compound; space group; functional; mean electron mass [electron masses]
potassium actinium platinum oxide (KAcPtO₃); C2/m; r²SCAN; 0.40